First-principles data

a free-standing (001) film of 6 cation layers cut from antipolar orthorhombic (Pbca) ZrO2, indexed on a 10.1 × 5.3 × 5.1 Å cell, bare, doped with 1 Ti for Zr per 53 Å² cell, dopants in the middle layers by PBEsol on r²SCAN+rVV10 geometries (remark: not checked against measurements) → solution energy (taking up rutile TiO2 and giving off monoclinic ZrO2) 0.453 eV per Ti, magnitude of the change on doping in the vacuum-level step 0.03 eV
gaseous SnMe2(OMe), name: methoxodimethyltin by binary-encounter-Bethe (BEB) theory on G0W0 levels//ωB97X-D3(BJ) (remark: not checked against measurements) → total electron-impact ionization cross section at 8 eV 0.0299 Å², total electron-impact ionization cross section at 10 eV 0.332 Å², total electron-impact ionization cross section at 12 eV 1.14 Å², total electron-impact ionization cross section at 15 eV 2.70 Å², total electron-impact ionization cross section at 20 eV 6.39 Å², total electron-impact ionization cross section at 30 eV 11.4 Å²
N/1T-HfS2 monolayer (single adatom) by PBEsol (remark: not checked against measurements; the adatom is metastable, as it's lower once it enters or rearranges the surface) → adsorption energy from the free atom (negative if bound) -2.477 eV
a-Ga2O3, Ga atom (bonded to 5 O at 1.87 to 2.04 Å), quenched sample no. 8, free of defects by LAK on r²SCAN geometries (remark: such values missed their lab check; a learned potential made the glass; the sign means little, as η is near 1) → quadrupole coupling C_Q of ⁷¹Ga 8.1 MHz
ferroelectric Pca2_1 ZrO2(111) film sandwiched between Ru(0001) electrodes under short-circuit conditions, 6 cation planes thick, hcp Ru strained to fit the film, abrupt single-domain model, polarization counted from cubic fluorite, with 1 O added for each outermost cation at its top interface, polarized toward the top interface by LDA on r²SCAN+rVV10 geometries (remark: not checked against measurements) → out-of-plane electric field in the film (negative if it opposes the polarization) 2.9 MV/cm
reaction Al(C2H5)(EtCp)* → Al(EtCp)* + C2H5* on Al-terminated NiAl(100) by optB88-vdW//rev-vdW-DF2 (remark: the same calculation in rev-vdW-DF2 missed its lab check; an adsorbate's ring lies on the surface, and has nearly left its metal; the saddle is mainly another motion than the bond's breaking) → activation barrier from the adsorbed reactant 0.67 eV
F-43m ZnTe with [P_Te] = 1.1×10²¹ cm⁻³ (6.25% of Te sites), neutral dopants in a periodic supercell, lattice constants fixed at the undoped r2SCAN+rVV10 values, without SOC by LAK on r²SCAN geometries (remark: not checked against measurements) → dopant scattering potential for holes (rms matrix element times cell volume, between states 0.73 Å⁻¹ apart and 0.23 eV from the band edge) 29 eV Å³
diffusion of the interstitial N along the coincidence interface of tetragonal MoSi2(110) with Ti-terminated TiN(111), matched at 4:9 surface cells, rotated by 0.1°, TiN strained by 0.9% and 0.6% by r2SCAN (remark: this method missed its lab check; an idealized interface) → segregation energy from the same defect in bulk MoSi2 (negative if bound) -3.81 eV
clean (0001) surface of hexagonal La2O3, O atom (bonded to Ru, and to La of the surface; one of 3 alike) of intact adsorbed RuO4, θ = 0.83 nm⁻² by r²SCAN+rVV10 → bond length O-Ru 1.73 Å, bond length O-La (to the surface) 2.60 Å, height above the adsorbate-free surface's top heavy atom 1.9 Å
clean Al(111), O atom (bonded to C and Si, and to Al of the surface) of intact adsorbed Si(OEt)4, θ = 0.91 nm⁻² by r²SCAN ΔSCF on r²SCAN+rVV10 geometries (remark: not checked against measurements) → core-level O 1s binding-energy shift (relative to O bonded to C and Si in gaseous Si(OEt)4, after adding the adsorbate-free surface's work function) 0.12 eV, initial-state part of the O 1s shift (relative to O bonded to C and Si in gaseous Si(OEt)4, after adding the adsorbate-free surface's work function) 2.43 eV, final-state (screening) part of the O 1s shift (relative to O bonded to C and Si in gaseous Si(OEt)4, after adding the adsorbate-free surface's work function) -2.31 eV
reaction Ir(MeCp)(cod)* → Ir(cyclo[C(CH2)CHCHCHCH])(cod)* + H* on Ir(100), cod: 1,5-cyclooctadiene by harmonic transition-state theory on RPBE//rev-vdW-DF2 → log10 of the forward rate constant in s⁻¹ (200 °C) 7.1, log10 of the forward rate constant in s⁻¹ (300 °C) 8.1, log10 of the forward rate constant in s⁻¹ (400 °C) 8.8, log10 of the reaction probability per collision from the gas (300 °C) -10.9
chlorine incorporated in place of oxygen in an amorphous oxide of In, Ga and Zn in the atomic ratio 2:1:2 by DD-PBE0 (remark: a learned potential made the glass; not checked against measurements) → standard deviation over sites of the reaction energy of filling the O vacancy (from ½Cl2, charge +2 when empty and +1 when filled, Fermi level at the conduction band minimum) 0.51 eV
Si vacancy near the Si4O5N2/Si(001) interface, distance to interface 1: 2.1 Å, within Si, site coordination: 4 Si, Fermi level: Si VBM, reference phase: Si by r2SCAN (remark: one site in one model; a nearby site is lower; a lower state of another sort isn't counted; a broken-symmetry spin state; not checked against measurements) → formation energy (charge 0) 3.62 eV
surface-fluorinated α-Al2O3(0001), 15.3 F nm⁻², ligand transfer F* + Al(C2H5)3 → C2H5* + AlF(C2H5)2, which hands C2H5 to a top Al atom (originally bonded to 3 O and 3 F), surface area of 1.37 nm² per cell by rev-vdW-DF2//r²SCAN+rVV10 (remark: not checked against measurements) → adsorption energy before reaction (negative if bound) -0.49 eV, reaction energy (from the separated reactants to the separated products, in the surface's lowest form found) 0.93 eV
polar orthorhombic (Pca21) ZrO2 with In on 6.25% of the cation sites and compensating vacancies on 1.56% of the O sites, εxx = εyy = 0% referred to the polar phase's (111) plane, this phase's own lowest-energy orientation, one SQS realization, Zr30In2O63 by r²SCAN+rVV10 (remark: not checked against measurements) → energy relative to the polar Pca21 film 0.0 meV per formula unit
SnF4(s) [I4/mmm], etch reaction SnF4(s) + 3 HNMe2(g) → SnF(NMe2)3(g) + 3 HF(g) by rev-vdW-DF2//r²SCAN+rVV10 (remark: only r2SCAN+rVV10 has a lab check's verdict) → overall reaction energy per atom removed 2.84 eV
Mn substituting for Al at the Σ5 (310)[001] symmetric tilt grain boundary in θ-CuAl2, 2.2 solute atoms per nm² by LDA + Landauer transport (remark: the same calculation in r2SCAN missed its lab check on pure metals' clean boundaries; may include another fault beside the boundary; what a magnetic solute adds depends strongly on the functional; may not be converged) → specific resistance of one spin channel alone (spin up) 1.15 fΩ m², specific resistance of one spin channel alone (spin down) 1.47 fΩ m²
a-In2O3, In atom (bonded to 5 O; 3.95 Å from the defect) at an O vacancy with one H 3.8 Å away (charge -1; as H on metal; the missing O was bonded to 3 In; the metals nearest to the vacant site are In at 1.8 Å, In at 1.9 Å, In at 2.2 Å, In at 3.5 Å and In at 3.5 Å) by r2SCAN (remark: not checked against measurements; a learned potential made the glass; it may ionize in a larger cell; metals trap two of the electrons, and in HSE06 such forms are almost never as stable as charge +1; without the cell's charged background, about 0.2 eV higher per unit of positive charge; with the core hole its sign may differ) → initial-state In 1s binding-energy shift (relative to its element's mean in the defect-free film) 0.06 eV, initial-state In 1s binding-energy shift (relative to the same atom without the defect) -0.01 eV
clausthalite (lead selenide), H_i center by r²SCAN+rVV10 → distance from the H atom to its nearest neighbour, Se (charge +1) 1.51 Å, distance from the H atom to its nearest neighbour, Pb (charge -1) 2.20 Å
wurtzite GaN [P63mc], interstitial Ti, charge +4, atom: Ti with 6 N at 1.82 to 2.68 Å and 6 Ga at 2.52 to 2.72 Å, part of the defect by r²SCAN ΔSCF (remark: such values missed their lab check, which had only other elements; less sure, as charge may have moved towards the hole) → core-level Ti 2p binding-energy shift (relative to Ti on Ga's site at charge +1) 1.37 eV, final-state (screening) part of the Ti 2p shift (relative to Ti on Ga's site at charge +1) -0.41 eV
Al3Pt2 [#164], N at a vacancy of Pt near Pt on Al's site, replacing one 1a Al atom by r2SCAN (remark: not checked against measurements) → formation energy relative to that of interstitial N next to a vacancy of Al, vacancy on the 1a Al site -0.26 eV
the reaction Mo((CH3)3CN)2(N(CH3)2)2* → Mo((CH3)3CN)2(CH3NCH2)(N(CH3)2)* + H* on Mo(110) precovered with 4.6 CN per nm², 1.75 nm² cell by optB88-vdW//rev-vdW-DF2 (remark: the same calculation in rev-vdW-DF2 missed its lab check on clean surfaces' barriers; the layer rearranges into a higher form than its reference, and a lower one may exist; the surface itself rearranges) → reverse activation barrier from the separately adsorbed products 1.06 eV
the reaction RhCl(CO)2* → Rh(CO)2* + Cl* on Rh(111) precovered with 6.0 CH3 per nm², 1.01 nm² cell by harmonic transition-state theory on rev-vdW-DF2 (remark: this method missed its lab check on clean surfaces' barriers; the layer rearranges into a higher form than its reference, and a lower one may exist; the search may have missed a lower arrangement of the layer; any barrier to entering the layer is left out; may be too fast, as any rise to the separated fragments isn't counted) → log10 of the reaction probability per collision from the gas (300 °C, if the layer doesn't block it) 0.0
wurtzite-structure ZnS with 41.7% of its cation sites occupied by Ca, 0 GPa, Zn28Ca20S48 quasirandom supercell, single configuration, one polar domain by PBEsol (remark: not checked against measurements) → elastic constant C11 55 GPa, elastic constant C12 37 GPa, elastic constant C13 38 GPa, elastic constant C33 60 GPa, elastic constant C44 17 GPa
clean Si(001)-(2×1) under +1.5% biaxial strain, neutral In atom on Si's site, A = 2.44 nm² per surface cell by r²SCAN+rVV10 (remark: a bare dimer is flat rather than buckled in some state; on this stretched face a flat dimer may be lower) → mean length of the In atom's bonds to the host (in the top atomic layer) 2.57 Å, mean length of the In atom's bonds to the host (in the third atomic layer (between the dimer rows)) 2.56 Å, mean length of the In atom's bonds to the host (in the fourth atomic layer (between the dimer rows)) 2.56 Å, mean length of the In atom's bonds to the host (in the sixth atomic layer) 2.54 Å, mean length of the In atom's bonds to the host (in the ninth atomic layer) 2.54 Å
near-interfacial V_In defect containing 2 added H atoms, a-HfO2 on a-In2O3, 3.0 Å into the a-In2O3 from interface 1 by TASK (remark: one site in one model; the glass itself may hold the carrier; includes a wider rearrangement of the stack; the same calculation in HSE06 missed its lab check) → transition level above valence band of amorphous In2O3 (+5/+1) 0.00 eV, transition level above valence band of amorphous In2O3 (+3/+1) 0.07 eV, transition level above valence band of amorphous In2O3 (+1/-1) 1.29 eV
monoclinic hafnium oxide, (Si_Hf + Si_Hf) complex, charge +1, spin 1/2, about C1 symmetry, nucleus: O with 3 Hf at 2.06 to 2.18 Å, 2.56 Å from the atom with the most spin by DD-PBE0 on HSE06 geometries → isotropic ¹⁷O hyperfine coupling a -5.07 MHz, axial ¹⁷O hyperfine coupling b (A∥ = a + 2b) -2.40 MHz, quadrupole coupling eQVzz/h of ¹⁷O -1.02 MHz, net spin on the atom (in its Voronoi cell) 0.012 electrons
diamond(100)-(2×1) with each dimer atom capped by one H, etch step (*C)2(*CH)CH + HCl(g) → (*C)2CHCl + *CH2 (HCl breaking the C-C dimer bond), simulation cell of 1.01 nm² by HSE06-D3(BJ)//r²SCAN+rVV10 (remark: r2SCAN+rVV10 missed its lab check on barriers; a higher saddle may lie on the way; the saddle covers only a later part of the step) → activation barrier (from the adsorbed state) 2.19 eV, transition-state energy (relative to the separated reactants) 2.02 eV, overall barrier (largest rise from any state to a later one) 2.19 eV
amorphous indium zinc oxide with an atomic In:Zn ratio of 1:2, In atom (with a share of the trapped electrons; neighbours O at 2.17, 2.20, 2.26 and 2.29 Å; nearest metal Zn at 2.76 Å; 2.33 Å from the defect) at an O vacancy holding one H (charge -1; as H on metal; the missing O was bonded to 2 In and 2 Zn; nearest metals Zn at 1.9 Å, In at 2.1 Å, In at 2.3 Å, Zn at 2.7 Å and Zn at 3.2 Å) by HSE06 ΔSCF on r²SCAN geometries (remark: not checked against measurements; a learned potential made the glass; it may ionize in a larger cell; metals trap two of the electrons, and in HSE06 such forms are almost never as stable as charge +1; without the cell's charged background, about 0.2 eV higher per unit of positive charge) → core-level In 3d binding-energy shift (relative to its element's mean in the defect-free film) -0.68 eV
GaSe multilayer of 4 layers with stacking sequence AbbA, BccB, CbbC, BccB, stacking written from the bottom layer up, anion sites capitalized by r²SCAN+rVV10 (remark: not checked against measurements) → mean electrostatic potential at layer 2's atoms minus layer 1's (from the bottom) -11.3 mV, electron transfer upward from layer 1 to layer 2 0.59 ×10¹² cm⁻², mean electrostatic potential at layer 3's atoms minus layer 2's (from the bottom) 1.5 mV, electron transfer upward from layer 2 to layer 3 -0.01 ×10¹² cm⁻², mean electrostatic potential at layer 4's atoms minus layer 3's (from the bottom) -7.8 mV, electron transfer upward from layer 3 to layer 4 0.09 ×10¹² cm⁻²
AlAs [F-43m], in compression along [111], other stresses relaxed by r2SCAN (remark: past the first instability in r2SCAN) → volume change (at 20% compressive strain) -11.4 %, volume change (at 22% compressive strain) -12.6 %, volume change (at 23.1% compressive strain) -13.3 %, volume change (at 24% compressive strain) -13.7 %, volume change (at 25% compressive strain) -14.2 %, volume change (at 26% compressive strain) -14.7 %
rutile germanium dioxide [#136], (As_Ge + Vac_Ge) complex, -2 charge state, S = 1/2, symmetry close to C1 by HSE06 → net spin on all the As atoms 0.00 electrons, net spin on all the Ge atoms -0.02 electrons, net spin on all the O atoms 1.02 electrons